Relaxed structures from a DFT study of these cases:
- a 2-atom Fe cluster on α-cristobalite SiO2(101) with 4.9 F per nm²
- a single Fe adatom on α-cristobalite SiO2(101) with 4.9 F per nm²
- a 3-atom Fe cluster on α-cristobalite SiO2(101) with 4.9 F per nm²
- a 4-atom Fe cluster on α-cristobalite SiO2(101) with 4.9 F per nm²
- a 5-atom Fe cluster on α-cristobalite SiO2(101) with 4.9 F per nm²
- a 6-atom Fe cluster on α-cristobalite SiO2(101) with 4.9 F per nm²

They can include metastable forms and reference structures, such as a clean host or a free molecule. Learned potentials proposed many of the starting structures, and made any amorphous part.

A slab (F8Fe4H8O56Si32, net moment 12 μB), relaxed in r2SCAN+rVV10 with the first 40 atoms held:
108
Lattice="12.8567 0 0 -2.0524 12.6918 0 0 0 26.7" pbc="T T F"
H 7.08 2.814 2
H 3.353 5.987 2
H -0.375 9.16 2
H 8.755 12.333 2
H 1.73 0.184 2.474
H 10.859 3.357 2.474
H 7.132 6.53 2.474
H 3.405 9.703 2.474
O 5.86 1.102 3.332
O 2.133 4.275 3.332
O 11.262 7.448 3.332
O 7.535 10.621 3.332
Si 6.589 2.542 3.355
Si 2.862 5.715 3.355
Si -0.866 8.888 3.355
Si 8.264 12.061 3.355
Si 2.254 0.294 3.843
O 9.267 0.518 3.774
Si 11.383 3.467 3.843
O 5.539 3.691 3.774
Si 7.656 6.64 3.843
O 1.812 6.864 3.774
Si 3.929 9.813 3.843
O 10.941 10.037 3.774
O 0 2.816 3.898
O 9.129 5.989 3.898
O 5.402 9.162 3.898
O 1.675 12.335 3.898
Si 5.232 0.017 4.345
O 2.383 1.84 4.29
Si 1.505 3.19 4.345
O 11.512 5.013 4.29
Si 10.634 6.363 4.345
O 7.785 8.186 4.29
Si 6.907 9.536 4.345
O 4.058 11.359 4.29
O 7.806 2.578 4.414
O 4.078 5.75 4.414
O 0.351 8.923 4.414
O 9.48 12.096 4.414
Si 9.105 1.719 4.847
Si 5.374 4.894 4.84
Si 10.779 11.238 4.845
O 10.409 2.672 4.868
O 6.679 5.845 4.868
Si 1.646 8.06 4.851
O 2.951 9.019 4.865
O -0.774 12.194 4.867
O 5.249 0.663 5.835
O 1.555 3.837 5.814
O 10.676 6.976 5.839
O 6.947 10.168 5.833
O 8.914 1.116 6.333
O 5.152 4.302 6.327
O 1.437 7.465 6.332
O 10.587 10.654 6.337
Si 4.747 0.35 7.333
Si 1 3.63 7.309
O 5.695 8.432 7.322
Si 6.418 9.874 7.327
O 1.959 11.611 7.317
O 0.295 2.172 7.377
O 9.439 5.323 7.434
Si 10.21 6.746 7.372
O 7.319 3.81 7.747
O 0.009 4.805 7.695
O 9.147 7.917 7.74
Si 9.534 1.273 7.819
O 3.683 1.469 7.835
Si 5.85 4.45 7.777
O 3.553 6.952 7.827
Si 2.063 7.599 7.815
Si -1.64 10.824 7.816
O 5.349 11.008 7.751
O 11.026 0.652 7.874
O -0.174 10.154 7.882
O 5.95 5.99 8.244
O 2.241 9.166 8.212
O -1.477 12.386 8.207
Si 12.529 1.021 8.304
O 9.637 2.81 8.269
O 2.293 3.657 8.3
Si 8.788 4.173 8.339
Si 5.047 7.32 8.286
Si 1.343 10.489 8.295
O 5.978 0.406 8.372
O 11.434 6.845 8.405
O 7.633 9.937 8.384
Si 3.561 2.788 8.73
O 8.588 0.45 8.832
O 4.912 3.631 8.822
Si 8.955 9.11 8.799
Si 5.216 12.228 8.796
O 1.135 6.857 8.893
O 10.23 10.092 8.856
Si -0.357 5.737 9.024
F 11.182 4.605 9.57
F 12.565 1.527 9.804
F 8.553 4.644 9.822
F 5.036 7.875 9.761
F 1.386 11.055 9.767
F 8.745 8.532 10.243
F 4.983 11.669 10.243
F 3.205 2.389 10.261
Fe 1.259 6.018 10.745
Fe 1.82 3.781 11.195
Fe -0.349 4.614 11.202
Fe 1.273 5.042 12.944

A slab (F8Fe4H8O56Si32, net moment 12 μB), relaxed in r2SCAN+rVV10 with the first 40 atoms held:
108
Lattice="12.8567 0 0 -2.0524 12.6918 0 0 0 26.7" pbc="T T F"
H 7.08 2.814 2
H 3.353 5.987 2
H -0.375 9.16 2
H 8.755 12.333 2
H 1.73 0.184 2.474
H 10.859 3.357 2.474
H 7.132 6.53 2.474
H 3.405 9.703 2.474
O 5.86 1.102 3.332
O 2.133 4.275 3.332
O 11.262 7.448 3.332
O 7.535 10.621 3.332
Si 6.589 2.542 3.355
Si 2.862 5.715 3.355
Si -0.866 8.888 3.355
Si 8.264 12.061 3.355
Si 2.254 0.294 3.843
O 9.267 0.518 3.774
Si 11.383 3.467 3.843
O 5.539 3.691 3.774
Si 7.656 6.64 3.843
O 1.812 6.864 3.774
Si 3.929 9.813 3.843
O 10.941 10.037 3.774
O 0 2.816 3.898
O 9.129 5.989 3.898
O 5.402 9.162 3.898
O 1.675 12.335 3.898
Si 5.232 0.017 4.345
O 2.383 1.84 4.29
Si 1.505 3.19 4.345
O 11.512 5.013 4.29
Si 10.634 6.363 4.345
O 7.785 8.186 4.29
Si 6.907 9.536 4.345
O 4.058 11.359 4.29
O 7.806 2.578 4.414
O 4.078 5.75 4.414
O 0.351 8.923 4.414
O 9.48 12.096 4.414
Si 5.377 4.893 4.845
Si 1.644 8.064 4.834
Si 10.78 11.237 4.849
Si 9.104 1.718 4.851
O 10.406 2.676 4.867
O 6.681 5.848 4.867
O 2.957 9.005 4.862
O -0.78 12.2 4.858
O 5.267 0.662 5.822
O 1.537 3.822 5.838
O 10.672 6.996 5.833
O 6.952 10.185 5.824
O 5.186 4.321 6.343
O 1.44 7.401 6.299
O 10.587 10.639 6.327
O 8.914 1.142 6.352
Si 4.705 0.433 7.319
Si 10.167 6.797 7.349
O 5.679 8.503 7.346
Si 6.429 9.932 7.323
Si 1.038 3.651 7.362
O 9.468 5.345 7.443
O 1.905 11.728 7.419
O 0.202 2.28 7.462
O 3.717 1.651 7.699
Si 2.139 7.731 7.709
O 9.12 7.954 7.745
O 5.365 11.085 7.724
Si 9.551 1.302 7.835
Si 5.832 4.494 7.816
O 0.121 4.927 7.761
O 3.561 6.972 7.834
O -0.109 10.188 7.786
Si -1.569 10.851 7.783
O 11.02 0.656 7.895
O 7.311 3.856 7.851
O 2.34 9.291 7.95
O -1.457 12.438 8.093
O 5.973 6.052 8.229
O 5.978 0.53 8.335
Si 12.529 1.03 8.341
O 9.676 2.853 8.262
Si 5.057 7.366 8.292
O 2.276 3.689 8.398
Si 8.802 4.199 8.351
O 11.414 6.913 8.376
O 7.647 10.006 8.374
Si 1.368 10.576 8.497
Si 5.187 12.326 8.723
Si 3.563 2.811 8.799
Si -0.124 6.113 8.812
Si 8.98 9.187 8.789
O 10.278 10.12 8.821
O 8.57 0.513 8.864
O 4.878 3.739 8.87
O 1.146 7.157 8.91
F 12.537 1.479 9.843
F 8.773 4.696 9.842
F 5.027 7.921 9.769
F 3.352 2.192 10.224
F 8.754 8.605 10.229
F 4.84 11.687 10.17
F -0.299 5.558 10.267
Fe 1.503 8.817 10.427
Fe 2.957 10.637 10.596
Fe 0.677 10.96 10.688
F -0.872 11.773 10.985
Fe 1.848 9.801 12.436

A slab (F8Fe4H8O56Si32, net moment 14 μB), relaxed in PBEsol with the first 40 atoms held:
108
Lattice="12.8567 0 0 -2.0524 12.6918 0 0 0 26.7" pbc="T T F"
H 7.08 2.814 2
H 3.353 5.987 2
H -0.375 9.16 2
H 8.755 12.333 2
H 1.73 0.184 2.474
H 10.859 3.357 2.474
H 7.132 6.53 2.474
H 3.405 9.703 2.474
O 5.86 1.102 3.332
O 2.133 4.275 3.332
O 11.262 7.448 3.332
O 7.535 10.621 3.332
Si 6.589 2.542 3.355
Si 2.862 5.715 3.355
Si -0.866 8.888 3.355
Si 8.264 12.061 3.355
Si 2.254 0.294 3.843
O 9.267 0.518 3.774
Si 11.383 3.467 3.843
O 5.539 3.691 3.774
Si 7.656 6.64 3.843
O 1.812 6.864 3.774
Si 3.929 9.813 3.843
O 10.941 10.037 3.774
O 0 2.816 3.898
O 9.129 5.989 3.898
O 5.402 9.162 3.898
O 1.675 12.335 3.898
Si 5.232 0.017 4.345
O 2.383 1.84 4.29
Si 1.505 3.19 4.345
O 11.512 5.013 4.29
Si 10.634 6.363 4.345
O 7.785 8.186 4.29
Si 6.907 9.536 4.345
O 4.058 11.359 4.29
O 7.806 2.578 4.414
O 4.078 5.75 4.414
O 0.351 8.923 4.414
O 9.48 12.096 4.414
Si 9.106 1.718 4.858
O 10.414 2.675 4.883
Si 5.38 4.891 4.86
O 6.686 5.849 4.881
Si 1.652 8.064 4.858
O 2.959 9.021 4.882
Si 10.781 11.237 4.858
O -0.768 12.194 4.882
O 5.26 0.639 5.846
O 1.532 3.812 5.846
O 10.668 6.992 5.843
O 6.933 10.157 5.847
O 8.899 1.13 6.354
O 5.191 4.305 6.359
O 1.446 7.477 6.354
O 10.574 10.649 6.353
Si 4.705 0.375 7.345
O 0.209 2.115 7.348
Si 0.964 3.548 7.34
O 9.348 5.29 7.333
Si 10.103 6.726 7.337
Si 6.375 9.902 7.347
O 5.612 8.472 7.365
O 1.898 11.632 7.36
O 3.651 1.542 7.742
O -0.08 4.718 7.74
O 9.057 7.894 7.739
O 5.337 11.079 7.745
O 10.972 0.601 7.937
Si 9.506 1.286 7.854
Si 5.783 4.47 7.867
O 3.517 6.952 7.938
Si 2.05 7.632 7.856
O -0.208 10.125 7.932
Si -1.675 10.805 7.853
O 7.252 3.793 7.965
O 9.676 2.845 8.269
Si 8.77 4.175 8.349
O 5.94 6.027 8.281
O 2.209 9.186 8.287
O -1.514 12.361 8.278
O 5.911 0.432 8.422
Si 12.48 0.996 8.359
O 2.169 3.592 8.423
O 11.306 6.77 8.42
Si 5.022 7.353 8.371
O 7.587 9.948 8.42
Si 1.299 10.517 8.364
Si 3.485 2.743 8.814
Si -0.241 5.913 8.826
Si 8.894 9.088 8.826
Si 5.168 12.269 8.836
O 8.522 0.529 8.884
O 4.774 3.703 8.869
O 1.06 6.866 8.878
O 10.196 10.041 8.879
F 12.523 1.559 9.834
F 8.883 4.77 9.824
F 5.053 7.914 9.845
F 1.328 11.077 9.84
F 3.254 2.125 10.26
F -0.451 5.311 10.265
F 8.69 8.484 10.265
F 4.959 11.659 10.272
Fe 7.639 4.145 12.001
Fe 5.477 4.464 12.212
Fe 6.565 2.284 12.425
Fe 4.38 2.574 12.542

A slab (F8Fe4H8O56Si32, net moment 14 μB), relaxed in rev-vdW-DF2 with the first 40 atoms held:
108
Lattice="12.8567 0 0 -2.0524 12.6918 0 0 0 26.7" pbc="T T F"
H 7.08 2.814 2
H 3.353 5.987 2
H -0.375 9.16 2
H 8.755 12.333 2
H 1.73 0.184 2.474
H 10.859 3.357 2.474
H 7.132 6.53 2.474
H 3.405 9.703 2.474
O 5.86 1.102 3.332
O 2.133 4.275 3.332
O 11.262 7.448 3.332
O 7.535 10.621 3.332
Si 6.589 2.542 3.355
Si 2.862 5.715 3.355
Si -0.866 8.888 3.355
Si 8.264 12.061 3.355
Si 2.254 0.294 3.843
O 9.267 0.518 3.774
Si 11.383 3.467 3.843
O 5.539 3.691 3.774
Si 7.656 6.64 3.843
O 1.812 6.864 3.774
Si 3.929 9.813 3.843
O 10.941 10.037 3.774
O 0 2.816 3.898
O 9.129 5.989 3.898
O 5.402 9.162 3.898
O 1.675 12.335 3.898
Si 5.232 0.017 4.345
O 2.383 1.84 4.29
Si 1.505 3.19 4.345
O 11.512 5.013 4.29
Si 10.634 6.363 4.345
O 7.785 8.186 4.29
Si 6.907 9.536 4.345
O 4.058 11.359 4.29
O 7.806 2.578 4.414
O 4.078 5.75 4.414
O 0.351 8.923 4.414
O 9.48 12.096 4.414
Si 9.105 1.714 4.864
O 10.416 2.674 4.892
Si 5.378 4.888 4.866
O 6.688 5.848 4.891
Si 1.65 8.061 4.865
O 2.961 9.021 4.892
Si 10.779 11.234 4.864
O -0.767 12.194 4.892
O 5.264 0.65 5.845
O 1.531 3.825 5.845
O 10.67 7.009 5.84
O 6.931 10.167 5.847
O 8.889 1.112 6.356
O 5.177 4.287 6.361
O 1.436 7.46 6.358
O 10.564 10.632 6.356
Si 4.687 0.372 7.336
O 0.205 2.1 7.323
Si 0.946 3.547 7.333
O 9.34 5.276 7.287
Si 10.083 6.724 7.326
O 5.604 8.456 7.34
Si 6.355 9.899 7.342
O 1.893 11.617 7.33
O 3.618 1.533 7.723
O -0.114 4.709 7.734
O 9.022 7.883 7.731
O 5.304 11.07 7.741
O 10.97 0.575 7.936
Si 9.502 1.266 7.858
Si 5.779 4.444 7.869
O 3.514 6.921 7.941
Si 2.045 7.608 7.862
O -0.209 10.097 7.93
Si -1.679 10.782 7.858
O 7.252 3.763 7.958
Si 12.483 0.982 8.346
O 9.685 2.832 8.262
Si 8.775 4.166 8.324
O 5.945 6.006 8.281
O 2.217 9.169 8.284
Si 1.303 10.502 8.349
O -1.508 12.344 8.277
O 5.884 0.431 8.431
O 2.148 3.596 8.425
O 11.278 6.765 8.426
Si 5.025 7.335 8.359
O 7.562 9.944 8.429
Si 3.461 2.731 8.809
Si -0.268 5.901 8.83
Si 8.869 9.073 8.829
Si 5.143 12.26 8.84
O 8.505 0.516 8.888
O 4.767 3.675 8.874
O 1.042 6.848 8.881
O 10.182 10.019 8.881
F 12.531 1.569 9.819
F 8.891 4.794 9.785
F 5.063 7.917 9.832
F 1.339 11.089 9.821
F 3.227 2.091 10.248
F -0.48 5.287 10.27
F 8.662 8.455 10.268
F 4.931 11.641 10.277
Fe 7.618 4.178 12.105
Fe 5.424 4.494 12.289
Fe 6.547 2.267 12.457
Fe 4.334 2.562 12.618

A slab (F8Fe4H8O56Si32, net moment 12 μB), relaxed in PBEsol with the first 40 atoms held:
108
Lattice="12.8567 0 0 -2.0524 12.6918 0 0 0 26.7" pbc="T T F"
H 7.08 2.814 2
H 3.353 5.987 2
H -0.375 9.16 2
H 8.755 12.333 2
H 1.73 0.184 2.474
H 10.859 3.357 2.474
H 7.132 6.53 2.474
H 3.405 9.703 2.474
O 5.86 1.102 3.332
O 2.133 4.275 3.332
O 11.262 7.448 3.332
O 7.535 10.621 3.332
Si 6.589 2.542 3.355
Si 2.862 5.715 3.355
Si -0.866 8.888 3.355
Si 8.264 12.061 3.355
Si 2.254 0.294 3.843
O 9.267 0.518 3.774
Si 11.383 3.467 3.843
O 5.539 3.691 3.774
Si 7.656 6.64 3.843
O 1.812 6.864 3.774
Si 3.929 9.813 3.843
O 10.941 10.037 3.774
O 0 2.816 3.898
O 9.129 5.989 3.898
O 5.402 9.162 3.898
O 1.675 12.335 3.898
Si 5.232 0.017 4.345
O 2.383 1.84 4.29
Si 1.505 3.19 4.345
O 11.512 5.013 4.29
Si 10.634 6.363 4.345
O 7.785 8.186 4.29
Si 6.907 9.536 4.345
O 4.058 11.359 4.29
O 7.806 2.578 4.414
O 4.078 5.75 4.414
O 0.351 8.923 4.414
O 9.48 12.096 4.414
Si 9.106 1.717 4.859
O 10.416 2.671 4.883
Si 5.378 4.894 4.853
O 6.686 5.847 4.883
Si 1.649 8.062 4.86
O 2.958 9.021 4.879
Si 10.782 11.237 4.856
O -0.769 12.197 4.882
O 5.288 0.656 5.837
O 10.65 6.97 5.848
O 6.926 10.157 5.848
O 1.585 3.769 5.872
O 5.139 4.318 6.348
O 1.433 7.474 6.348
O 8.9 1.122 6.353
O 10.578 10.658 6.354
Si 4.689 0.396 7.311
Si 0.937 3.627 7.348
Si 6.354 9.908 7.343
O 1.824 11.693 7.303
O 0.125 2.226 7.402
Si 10.141 6.771 7.38
O 5.581 8.484 7.365
O 9.324 5.367 7.457
O 3.652 1.597 7.67
O 0.064 4.916 7.689
O 9.095 7.979 7.713
O 5.303 11.085 7.724
Si 5.777 4.493 7.831
Si 9.464 1.308 7.866
O 7.237 3.816 7.875
Si 2.01 7.682 7.851
Si -1.69 10.861 7.855
O 10.937 0.637 7.993
O 3.472 6.969 7.956
O -0.23 10.172 7.979
O 2.244 9.263 8.18
O -1.521 12.436 8.22
O 9.598 2.857 8.287
O 5.904 6.042 8.279
Si 1.297 10.556 8.326
O 5.858 0.423 8.431
Si 12.448 1.048 8.371
Si 8.727 4.21 8.404
O 11.352 6.866 8.429
Si 4.982 7.365 8.365
O 7.551 9.964 8.431
O 2.125 3.538 8.543
Si 3.534 2.722 8.811
Si 8.893 9.141 8.815
Si 5.129 12.263 8.821
O 8.469 0.537 8.883
O 4.782 3.726 8.866
O 0.989 7.065 8.934
O 10.152 10.154 8.894
Si -0.404 5.785 9.058
F 11.193 4.615 9.546
F 5.024 7.917 9.847
F 1.399 11.109 9.807
F 12.546 1.553 9.873
F 8.561 4.678 9.906
F 3.363 2.071 10.243
F 8.704 8.527 10.256
F 4.92 11.655 10.26
Fe 1.447 4.238 10.383
Fe 1.077 6.421 10.809
Fe -0.484 4.918 11.348
Fe 1.55 4.922 12.512

A slab (F8Fe4H8O56Si32, net moment 12 μB), relaxed in rev-vdW-DF2 with the first 40 atoms held:
108
Lattice="12.8567 0 0 -2.0524 12.6918 0 0 0 26.7" pbc="T T F"
H 7.08 2.814 2
H 3.353 5.987 2
H -0.375 9.16 2
H 8.755 12.333 2
H 1.73 0.184 2.474
H 10.859 3.357 2.474
H 7.132 6.53 2.474
H 3.405 9.703 2.474
O 5.86 1.102 3.332
O 2.133 4.275 3.332
O 11.262 7.448 3.332
O 7.535 10.621 3.332
Si 6.589 2.542 3.355
Si 2.862 5.715 3.355
Si -0.866 8.888 3.355
Si 8.264 12.061 3.355
Si 2.254 0.294 3.843
O 9.267 0.518 3.774
Si 11.383 3.467 3.843
O 5.539 3.691 3.774
Si 7.656 6.64 3.843
O 1.812 6.864 3.774
Si 3.929 9.813 3.843
O 10.941 10.037 3.774
O 0 2.816 3.898
O 9.129 5.989 3.898
O 5.402 9.162 3.898
O 1.675 12.335 3.898
Si 5.232 0.017 4.345
O 2.383 1.84 4.29
Si 1.505 3.19 4.345
O 11.512 5.013 4.29
Si 10.634 6.363 4.345
O 7.785 8.186 4.29
Si 6.907 9.536 4.345
O 4.058 11.359 4.29
O 7.806 2.578 4.414
O 4.078 5.75 4.414
O 0.351 8.923 4.414
O 9.48 12.096 4.414
Si 9.104 1.714 4.866
O 10.417 2.671 4.893
Si 5.375 4.891 4.858
O 6.688 5.845 4.894
Si 1.647 8.059 4.866
O 2.96 9.02 4.889
Si 10.78 11.234 4.862
O -0.767 12.196 4.891
O 5.293 0.666 5.836
O 10.652 6.984 5.846
O 6.929 10.169 5.848
O 1.584 3.786 5.872
O 5.119 4.3 6.347
O 1.422 7.454 6.349
O 8.893 1.101 6.356
O 10.569 10.638 6.357
Si 4.68 0.384 7.304
Si 0.932 3.627 7.349
O 5.592 8.46 7.339
Si 6.344 9.902 7.338
O 1.836 11.664 7.273
O 0.126 2.211 7.374
O 9.331 5.349 7.436
Si 10.128 6.772 7.374
O 3.622 1.571 7.664
O 0.042 4.901 7.713
O 9.064 7.968 7.709
O 5.274 11.066 7.722
O 7.239 3.778 7.837
Si 5.777 4.461 7.825
Si 2.017 7.65 7.85
Si 9.467 1.281 7.871
O 3.483 6.933 7.936
Si -1.685 10.835 7.856
O 10.944 0.608 7.991
O -0.222 10.139 7.966
O 2.26 9.235 8.178
O -1.504 12.416 8.213
O 9.608 2.836 8.285
O 5.921 6.014 8.274
Si 4.995 7.34 8.345
Si 1.309 10.532 8.308
O 5.843 0.418 8.435
Si 12.461 1.032 8.354
Si 8.726 4.189 8.381
O 11.338 6.881 8.43
O 7.536 9.966 8.439
O 2.113 3.53 8.552
Si 3.517 2.702 8.805
Si 8.877 9.131 8.82
Si 5.112 12.246 8.825
O 8.465 0.51 8.887
O 4.782 3.69 8.865
O 1.002 7.029 8.939
O 10.151 10.132 8.898
Si -0.422 5.798 9.07
F 11.168 4.613 9.565
F 5.03 7.909 9.828
F 1.409 11.109 9.786
F 12.569 1.556 9.857
F 8.53 4.672 9.882
F 3.341 2.047 10.244
F 8.685 8.504 10.262
F 4.898 11.627 10.265
Fe 1.443 4.165 10.509
Fe 1.091 6.386 10.85
Fe -0.522 4.926 11.384
Fe 1.491 4.909 12.641

A slab (F8Fe5H8O56Si32, net moment 16 μB), relaxed in r2SCAN+rVV10 with the first 40 atoms held:
109
Lattice="12.8567 0 0 -2.0524 12.6918 0 0 0 26.7" pbc="T T F"
H 7.08 2.814 2
H 3.353 5.987 2
H -0.375 9.16 2
H 8.755 12.333 2
H 1.73 0.184 2.474
H 10.859 3.357 2.474
H 7.132 6.53 2.474
H 3.405 9.703 2.474
O 5.86 1.102 3.332
O 2.133 4.275 3.332
O 11.262 7.448 3.332
O 7.535 10.621 3.332
Si 6.589 2.542 3.355
Si 2.862 5.715 3.355
Si -0.866 8.888 3.355
Si 8.264 12.061 3.355
Si 2.254 0.294 3.843
O 9.267 0.518 3.774
Si 11.383 3.467 3.843
O 5.539 3.691 3.774
Si 7.656 6.64 3.843
O 1.812 6.864 3.774
Si 3.929 9.813 3.843
O 10.941 10.037 3.774
O 0 2.816 3.898
O 9.129 5.989 3.898
O 5.402 9.162 3.898
O 1.675 12.335 3.898
Si 5.232 0.017 4.345
O 2.383 1.84 4.29
Si 1.505 3.19 4.345
O 11.512 5.013 4.29
Si 10.634 6.363 4.345
O 7.785 8.186 4.29
Si 6.907 9.536 4.345
O 4.058 11.359 4.29
O 7.806 2.578 4.414
O 4.078 5.75 4.414
O 0.351 8.923 4.414
O 9.48 12.096 4.414
Si 9.105 1.719 4.847
Si 5.374 4.893 4.842
Si 1.646 8.061 4.848
Si 10.779 11.238 4.845
O 10.409 2.672 4.869
O 6.679 5.846 4.869
O 2.952 9.019 4.866
O -0.774 12.194 4.868
O 5.25 0.66 5.835
O 1.55 3.841 5.813
O 10.678 6.987 5.834
O 6.949 10.164 5.835
O 8.914 1.117 6.333
O 5.158 4.299 6.329
O 1.435 7.462 6.329
O 10.588 10.653 6.338
Si 4.764 0.351 7.341
Si 1.034 3.631 7.322
O 5.707 8.428 7.337
Si 6.429 9.871 7.333
O 1.994 11.601 7.34
O 0.33 2.173 7.399
O 9.469 5.315 7.428
Si 10.223 6.747 7.368
O 7.338 3.813 7.735
O 0.045 4.802 7.73
O 11.048 0.654 7.844
Si 9.554 1.271 7.812
O 3.697 1.46 7.848
Si 5.861 4.44 7.779
O 3.562 6.944 7.815
Si 2.073 7.59 7.805
O 9.152 7.905 7.751
Si -1.626 10.82 7.813
O 5.363 11.005 7.763
O -0.158 10.153 7.864
O 5.958 5.981 8.246
O 2.244 9.149 8.224
O -1.464 12.38 8.211
Si 12.545 1.018 8.307
O 9.659 2.809 8.266
O 2.342 3.668 8.287
Si 8.805 4.168 8.327
Si 5.054 7.309 8.288
Si 1.354 10.48 8.303
O 6.01 0.42 8.364
O 11.459 6.856 8.385
O 7.651 9.936 8.385
O 8.619 0.443 8.834
Si 3.582 2.778 8.754
O 4.946 3.609 8.828
Si 8.97 9.106 8.803
Si 5.238 12.234 8.798
O 1.148 6.833 8.881
O 10.253 10.08 8.857
Si -0.335 5.764 9.028
F 11.239 4.625 9.569
F 12.546 1.507 9.811
F 8.586 4.644 9.813
F 5.024 7.855 9.767
F 1.377 11.032 9.78
F 4.998 11.685 10.249
F 3.227 2.375 10.27
F 8.762 8.537 10.253
Fe 1.278 6.165 10.785
Fe 1.758 3.891 11.291
Fe -0.445 4.744 11.281
Fe -0.429 6.907 12.211
Fe 1.136 5.34 13.005

A slab (F8Fe5H8O56Si32, net moment 16 μB), relaxed in r2SCAN+rVV10 with the first 40 atoms held:
109
Lattice="12.8567 0 0 -2.0524 12.6918 0 0 0 26.7" pbc="T T F"
H 7.08 2.814 2
H 3.353 5.987 2
H -0.375 9.16 2
H 8.755 12.333 2
H 1.73 0.184 2.474
H 10.859 3.357 2.474
H 7.132 6.53 2.474
H 3.405 9.703 2.474
O 5.86 1.102 3.332
O 2.133 4.275 3.332
O 11.262 7.448 3.332
O 7.535 10.621 3.332
Si 6.589 2.542 3.355
Si 2.862 5.715 3.355
Si -0.866 8.888 3.355
Si 8.264 12.061 3.355
Si 2.254 0.294 3.843
O 9.267 0.518 3.774
Si 11.383 3.467 3.843
O 5.539 3.691 3.774
Si 7.656 6.64 3.843
O 1.812 6.864 3.774
Si 3.929 9.813 3.843
O 10.941 10.037 3.774
O 0 2.816 3.898
O 9.129 5.989 3.898
O 5.402 9.162 3.898
O 1.675 12.335 3.898
Si 5.232 0.017 4.345
O 2.383 1.84 4.29
Si 1.505 3.19 4.345
O 11.512 5.013 4.29
Si 10.634 6.363 4.345
O 7.785 8.186 4.29
Si 6.907 9.536 4.345
O 4.058 11.359 4.29
O 7.806 2.578 4.414
O 4.078 5.75 4.414
O 0.351 8.923 4.414
O 9.48 12.096 4.414
Si 9.104 1.719 4.848
Si 5.374 4.893 4.841
Si 1.646 8.062 4.848
Si 10.778 11.236 4.846
O 10.41 2.671 4.869
O 6.679 5.846 4.869
O 2.952 9.021 4.866
O -0.774 12.194 4.868
O 5.243 0.661 5.837
O 1.558 3.837 5.816
O 10.681 6.977 5.839
O 6.948 10.168 5.833
O 8.908 1.124 6.336
O 5.158 4.297 6.328
O 1.44 7.461 6.327
O 10.584 10.642 6.333
Si 4.763 0.349 7.344
Si 1.02 3.602 7.313
O 5.701 8.427 7.322
Si 6.429 9.868 7.33
O 1.989 11.601 7.344
O 0.35 2.129 7.37
O 9.482 5.301 7.438
Si 10.236 6.733 7.377
O 7.337 3.807 7.734
O -0.01 4.74 7.715
O 11.047 0.644 7.825
Si 9.556 1.268 7.813
Si 5.864 4.444 7.775
O 3.56 6.939 7.823
Si 2.069 7.586 7.807
O 9.158 7.884 7.761
Si -1.628 10.797 7.809
O 5.364 11.001 7.766
O 3.696 1.461 7.859
O -0.157 10.134 7.85
O 5.963 5.985 8.239
O 2.245 9.146 8.227
O -1.464 12.354 8.21
Si 12.547 0.993 8.29
O 9.665 2.804 8.28
O 2.315 3.661 8.304
Si 8.804 4.16 8.335
Si 5.054 7.312 8.284
Si 1.349 10.473 8.301
O 6.012 0.419 8.362
O 11.478 6.839 8.39
O 7.653 9.923 8.378
Si 3.577 2.787 8.746
O 8.621 0.438 8.834
O 4.935 3.624 8.825
Si 8.967 9.089 8.807
Si 5.239 12.231 8.8
O 1.135 6.816 8.861
O 10.254 10.058 8.855
Si -0.323 5.719 9.015
F 11.207 4.73 9.661
F 12.545 1.494 9.788
F 8.566 4.635 9.817
F 5.038 7.865 9.759
F 1.359 11.029 9.777
F 3.231 2.393 10.279
F 8.748 8.529 10.257
F 4.993 11.686 10.251
Fe 1.335 5.92 10.684
Fe 1.759 3.625 11.327
Fe -0.37 4.542 11.305
Fe 1.391 5.245 12.972
Fe 0.279 3.205 13.101
